Simulation summary

When Mg on Al's site in zinc-blende AlP (space group F-43m) is calculated with DD-RSH-CAM (remark: this charge state isn't settled), the distance from the Mg atom to its nearest neighbour, P (charge 0) is 2.45 Å and the displacement of the Mg atom from the lattice site (charge 0) is 0.00 Å.
We ran LAK on r²SCAN geometries on a Zn atom (bonded to 4 O at 1.91 to 2.06 Å) in amorphous In-Ga-Zn oxide (In:Ga:Zn = 4:2:3) (defect-free, quenched sample 2) (remark: such values missed their lab check; a learned potential made the glass) and found that its quadrupole coupling C_Q of ⁶⁷Zn is 25.6 MHz.
We ran transition-state theory on rev-vdW-DF2//r²SCAN+rVV10 on (cyclopentadienyl)tris(dimethylamido)hafnium adsorbed on a full inhibitor layer of butanoic acid (bound by nPrCOOH → C4H7O2* + ½ H2; 6.3 per nm²) on bare Ru(0001) (1.57 nm² cell, gas at 10 Pa) (remark: not checked against measurements; with estimated vibrations) and found that its log10 of the equilibrium fractional coverage by the intact molecule, ignoring reactions (250 °C) is -11.0.
We ran r²SCAN + T-matrix and Boltzmann transport on Se on Si's site in diamond cubic Si (space group Fd-3m) (charge +2, no free-carrier scattering, 1e20 defects/cm³) (remark: this method missed its lab check on dopants that give free carriers) and found that its lattice thermal conductivity at 300 K (free paths limited by boundaries to 20 nm) is 13.7 W/(m K), its lattice thermal conductivity at 300 K (free paths limited by boundaries to 100 nm) is 26.1 W/(m K) and its lattice thermal conductivity at 300 K (free paths limited by boundaries to 1000 nm) is 42.7 W/(m K).
When a vacancy–Si defect pair (V_Zn–Si_Zn) in B4 zinc oxide (charge +1, spin 1/2, about C1 symmetry, nucleus: O with 4 Zn at 1.96 to 1.99 Å, 3.01 Å from the atom with the most spin) is calculated with HSE06, the principal ¹⁷O hyperfine value (smallest in size) is 1.32 MHz, the principal ¹⁷O hyperfine value (middle in size) is 1.38 MHz, the principal ¹⁷O hyperfine value (largest in size) is -16.1 MHz and the core-polarization part of the isotropic ¹⁷O hyperfine coupling is 4.84 MHz.
We ran r²SCAN on the (10-14)[1-210] symmetric tilt GB in hcp Zr (remark: may include another fault beside the boundary; may depend on the cell's size) and found that its shortest Zr-Zr distance is 2.80 Å.
We ran r²SCAN on an O atom (bonded to 3 In, 1 Ga and 1 Zn; to 2 In, 1 Ga and 1 Zn without the defect; 3.81 Å from the defect) at interstitial H (charge +1; as a hydroxyl; nearest metals Zn at 2.3 Å, Ga at 2.5 Å, In at 2.6 Å, Zn at 2.8 Å and In at 2.9 Å) in InGaZnO4 (amorphous, low density, 5.53 g/cm³) (remark: such values missed their lab check; a learned potential made the glass) and found that its quadrupole coupling C_Q of ¹⁷O is -1.92 MHz and its field-gradient asymmetry η is 0.70.
We ran r²SCAN+rVV10 on a shorted capacitor of wurtzite Al0.67Sc0.33N (0001) on Ti-ended TiN(111) and under Al(111) (8 cation planes thick, ordered alloy with zigzag chains of the rarer cation, rock-salt TiN and fcc Al strained to fit the film, abrupt single-domain model, polarized toward the top interface, at the interface that the polarization points toward) (remark: not checked against measurements; the bottom electrode is strained by up to 5.6%) and found that its areal density of contacts from the film's Al to the electrode's Al is 3.6 per nm², its shortest length of contacts from the film's Al to the electrode's Al is 2.73 Å, its mean length of contacts from the film's Al to the electrode's Al is 2.73 Å, its areal density of contacts from the film's Sc to the electrode's Al is 10.9 per nm², its shortest length of contacts from the film's Sc to the electrode's Al is 3.08 Å and its mean length of contacts from the film's Sc to the electrode's Al is 3.10 Å.
When the etch step HCl(g) → Cl (on 3 Rh) + H (on 3 Rh) (HCl breaking its H-Cl bond) on clean Rh(111) (0.99 nm² surface cell) is calculated with r²SCAN+rVV10 (remark: not checked against measurements; r2SCAN+rVV10's magnetism here may be an artefact), the reaction energy (from the separated reactants to the product) is -2.01 eV.
When an O atom (bonded to 2 In and 1 Ga; 3.44 Å from the defect) at interstitial H (charge -1; as a hydroxyl; nearest metals In at 2.4 Å, In at 2.5 Å, In at 2.6 Å, Ga at 2.8 Å and In at 3.1 Å) in non-crystalline In-Ga oxide of metal composition In:Ga = 2:1 is calculated with r²SCAN (remark: such values missed their lab check; a learned potential made the glass; the structure isn't a minimum in HSE06; it may ionize in a larger cell; metals trap two of the electrons, and in HSE06 such forms are almost never as stable as charge +1), the quadrupole coupling C_Q of ¹⁷O is 3.06 MHz and the field-gradient asymmetry η is 0.23.
We ran ωB97M-V//ωB97X-D3(BJ) on gas-phase CO elimination from MoBr2(CO)3⁻ yielding MoBr2(CO)2⁻ (remark: not checked against measurements) and found that its dissociation energy at 0 K is 1.18 eV.
We ran r²SCAN+rVV10 on wurtzite AlN with a Sc cation site fraction of 33.3% and every dopant column along c fully occupied (fully relaxed Al32Sc16N48 supercell, single-domain) and found that its piezoelectric constant d33 is 18.7 pm/V, its piezoelectric constant d31 is -6.9 pm/V, its piezoelectric constant d15 is -2.6 pm/V and its piezoelectric constant d33,f of a clamped film (along c) is 10.64 pm/V.
When gas-phase formation of a rearranged NiPr2⁺ ion via e⁻ + SiH3(NiPr2) → SiH3 + NiPr2⁺ + 2e⁻ is calculated with CCSD(T)//ωB97X-D3(BJ) (remark: not checked against measurements), the thermochemical threshold energy at 0 K is 8.88 eV.
When the reaction Hf(NMe2)4 → C8H23HfN4* + H* (by C-H scission; Hf(NMe2)4 = tetrakis(dimethylamido)hafnium) at a full inhibitor layer of thiophene (bound by thiophene → C4H4S*; 2.7 per nm²) on clean W(110) (surface cell area 1.48 nm², p = 10 Pa) is calculated with transition-state theory on optB88-vdW//r²SCAN+rVV10 (remark: not checked against measurements; assumes that the H is carried off; with estimated vibrations), the log10 of the net rate per site in s⁻¹, ignoring competing reactions (150 °C) is -4.9, the log10 of the net rate per site in s⁻¹, ignoring competing reactions (250 °C) is -5.3 and the log10 of the net rate per site in s⁻¹, ignoring competing reactions (350 °C) is -5.5.
We ran rev-vdW-DF2 on an ordered monolayer of the amine C6H7N (R-NH2 → RNH2*, R = phenyl) on bare m-HfO2(-111) surface (4.58 molecules/nm², 2 per cell) (remark: this kind of calculation missed its lab check; such changes were mostly too negative; protons moved, so the layer isn't quite the equation's product) and found that its change in work function on coating (the step in the vacuum level, with no band bending) is -1.24 eV.
When the reaction Ru(tmm)(CO)3 → Ru(tmm)(CO)2* + CO (Ru(tmm)(CO)3 = tricarbonyl(trimethylenemethane)ruthenium) at a full inhibitor layer of (dimethylamino)dimethyl(3,3,3-trifluoropropyl)silane (bound by SiMe2(C2H4CF3)(NMe2) + H* → SiC5H10F3* + C2H7N; 0.7 per nm²) on methyl-functionalized amorphous SiO2 (model of SiOCH) with 2.8 Si-CH3/nm² and 1.4 OH/nm² (1.45 nm² supercell) is calculated with ωB97M-V//r²SCAN+rVV10 (remark: not checked against measurements; one patch of a glass that a learned potential made; the slab may have a lower form), the transition-state energy (relative to the separated reactants) is 1.05 eV, the activation barrier (from the adsorbed state) is 1.68 eV, the shift of the transition-state energy by the inhibitor (inhibited less uninhibited surface, each at its best site) is -0.07 eV, the reaction energy (from the separated reactants to the adsorbed products) is 0.95 eV and the reaction energy (from the separated reactants to the separated products) is 1.14 eV.
We ran RPBE//r²SCAN+rVV10 on the ligand transfer O* + SO2Cl2 → O-SO2Cl* + Cl*, which hands Cl to a top Ti atom (originally bonded to 5 O) on adsorbate-free anatase TiO2(101) (1.55 nm² surface cell) (remark: not checked against measurements) and found that its adsorption energy before reaction (negative if bound) is 0.18 eV, its reaction energy (from the separated reactants to the product) is -0.22 eV and its reaction energy (from the separated reactants to the product, at the best site found) is -0.39 eV.
We ran optB88-vdW//rev-vdW-DF2 on MoO2Br2* + SiCl3* → MoO2Br* + SiBrCl3* on Mo3Si(110) (Si termination) (remark: the same calculation in rev-vdW-DF2 missed its lab check; the top lies below the separated reactants or products) and found that its activation barrier from the separately adsorbed reactants is 0.63 eV.
When the gas-phase dissociative ionization e⁻ + SnMe(NH2) → SnMe + NH2⁺ + 2 e⁻ is calculated with ωB97M-V//ωB97X-D3(BJ) (remark: not checked against measurements), the thermochemical threshold energy at 0 K is 14.34 eV.
When the aqueous cleavage of the Sn-O bond of Sn(OH)3-OSn(OH)3 (a cluster model of SnO2) by acid hydrolysis with H3O⁺ (1 further explicit water, etchant at 1 mol/L, hydrolysis) is calculated with r²SCAN-D4/SMD//B3LYP-D4 (remark: this method missed its lab check; includes the metal's uptake of water; the metal may hold too few waters; with so few waters the separated reactants lie too high, so the etchant seems too reactive; forms with a further bridge, which can be much lower, were left out), the Gibbs energy of the reactant complex relative to the separated reactants (25 °C) is -52.3 kJ/mol, the Gibbs energy of the transition state relative to the separated reactants (Sn-O breaks, 25 °C) is -12.8 kJ/mol and the Gibbs energy of the product complex relative to the separated reactants (25 °C) is -14.8 kJ/mol.
When an In atom (neighbours O at 2.08, 2.08, 2.09, 2.20 and 2.21 Å; nearest metal Zn at 3.02 Å; 4.16 Å from the defect) at an O vacancy (charge +1; the missing O was bonded to 2 Ga and 1 Zn; nearest metals Ga at 1.8 Å, Ga at 1.9 Å, Zn at 2.1 Å, Ga at 3.2 Å and In at 3.5 Å) in amorphous In-Ga-Zn-O (In:Ga:Zn = 10:1:1) is calculated with HSE06 on r²SCAN geometries (remark: not checked against measurements; a learned potential made the glass; it may ionize in a larger cell; this method's Ga and In couplings were 30 to 70% too small in two measured radicals; the isotropic part lacks core polarization; this form is never the stable one in HSE06), the isotropic ¹¹⁵In hyperfine coupling is 150 MHz, the principal ¹¹⁵In hyperfine value (smallest in size) is 146 MHz, the principal ¹¹⁵In hyperfine value (middle in size) is 146 MHz and the principal ¹¹⁵In hyperfine value (largest in size) is 160 MHz.
We ran ωB97M-V//ωB97X-D3(BJ) on gaseous Si(OH)3 (name: trihydroxosilicon) and found that its change in the cation's energy on relaxing from the neutral's geometry is -1.53 eV and its change in the anion's energy on relaxing from the neutral's geometry is -0.69 eV.
When the reaction BC* → B* + C* on Al-terminated θ-CuAl2(001) is calculated with RPBE//rev-vdW-DF2 (remark: not checked against measurements), the reaction energy (each species adsorbed separately) is 0.45 eV.
We ran r²SCAN + T-matrix and Boltzmann transport on a P dopant on an O site (P_O) in cubic indium oxide (BTE-RTA, T = 300 K, off-centre P with q = +1, n_def = 1 × 10^20 cm^-3, phonon–electron scattering omitted) (remark: this method missed its lab check on dopants that give free carriers; the defect's scattering is probably a little low) and found that its phonon frequency (below which 50% of the heat is carried) is 1.2 THz and its phonon mean free path (below which 50% of the heat is carried) is 180 nm.
When a N interstitial (N_i) in BN (boron nitride) (space group No. 216) (ground-state structure at each charge state q) is calculated with HSE06 (remark: not checked against measurements), the relaxation volume (charge -1, Fermi level at the valence band top) is 11.4 Å³, the relaxation volume (charge -1, Fermi level at the conduction band bottom) is 10.8 Å³, the slope of the formation energy with tensile biaxial strain in the (001) plane (charge -1, Fermi level at the valence band top, minimum over orientations) is -600 meV/%, the slope of the formation energy with tensile biaxial strain in the (001) plane (charge -1, Fermi level at the valence band top, maximum over orientations) is -142 meV/%, the slope of the formation energy with tensile strain under uniaxial stress along [110] (charge -1, Fermi level at the valence band top, minimum over orientations) is -303 meV/% and the slope of the formation energy with tensile strain under uniaxial stress along [110] (charge -1, Fermi level at the valence band top, maximum over orientations) is -72 meV/%.
We ran r²SCAN-D4//ωB97X-D3(BJ) on gaseous BMe(OiPr) (name: isopropoxo(methyl)boron) (remark: not checked against measurements) and found that its vertical ionization energy is 7.28 eV, its adiabatic ionization energy is 5.56 eV, its adiabatic electron affinity is -0.02 eV and its anion vertical detachment energy is 0.25 eV.
We ran r²SCAN on HSE06 geometries on a vacancy–vacancy defect pair (V_O–V_O) in quartz-type germanium dioxide (charge -1, spin 1/2, about C2 symmetry, nucleus: O with 2 Ge at 1.72 to 1.82 Å, 3.78 Å from the atom with the most spin, mean of 2 alike) and found that its quadrupole coupling eQVzz/h of ¹⁷O is -7.66 MHz and its net spin on the atom (in its Voronoi cell) is 0.024 electrons.
When a Si atom (bonded to 1 H at 1.49 Å, 1 O at 1.63 Å and 2 Ge at 2.36 Å; 0.4 Å into the Si0.75Ge0.25 from the Si0.75Ge0.25/SiO2 interface at the channel's lower face) in a stack of HfO2/SiO2 gate stack on Si0.75Ge0.25(001) biaxially strained to Si is calculated with r²SCAN ΔSCF on HSE06 geometries (remark: atoms' shifts narrowly missed their lab check; one small model of the interface; the alloy is an ordered stand-in; the frozen core made Si's shifts 12% too large in test molecules), the core-level Si 2p binding-energy shift (relative to the mean line inside the Si0.75Ge0.25) is 1.12 eV.
When Li2BaMg2Si2 (space group No. 166) (r²SCAN geometry) is calculated with r²SCAN+SOC (remark: its Fermi surface is small, so slight doping could change this greatly; it has a gap, or nearly one, in some functional, so may be no metal), the mean Fermi velocity is 2.71 ×10⁵ m/s.
When K3Au5In (space group Imma) (r2SCAN structure, axes a < c < b) is calculated with r²SCAN + Boltzmann transport with a constant mean free path (remark: this method missed its lab check), the ordinary weak-field Hall coefficient at 295 K (negative if electron-like) (field along a) is -16.8 ×10⁻¹⁰ m³/C, the ordinary weak-field Hall coefficient at 295 K (negative if electron-like) (field along b) is -16.3 ×10⁻¹⁰ m³/C, the ordinary weak-field Hall coefficient at 295 K (negative if electron-like) (field along c) is -3.82 ×10⁻¹⁰ m³/C and the ordinary weak-field Hall coefficient at 295 K (negative if electron-like) (averaged over directions) is -12.3 ×10⁻¹⁰ m³/C.
We ran HSE06 on F at an interstitial site in amorphous In-Ga-Zn oxide (In:Ga:Zn = 2:2:1 at. ratio) (mean over 5 sites with 2 In + 1 Zn around the defect's anion, Fermi level at the conduction band minimum, against ½F2) (remark: a learned potential made the glass; not checked against measurements) and found that its formation energy (charge -1) is -3.33 eV.
When C on O's site next to a vacancy of O in monoclinic ZrO2 (space group P21/c) (charge -2, on the O site with 4 Zr at 2.15 to 2.27 Å, atom: O with 3 Zr at 2.00 to 2.18 Å, 2.6 Å from the defect) is calculated with PBEsol ΔSCF on r²SCAN geometries (remark: such values missed their lab check), the core-level O 1s binding-energy shift (relative to the same site in the perfect crystal) is -0.63 eV and the core-level O 1s binding-energy shift (relative to the mean over O's sites in the perfect crystal) is -0.85 eV.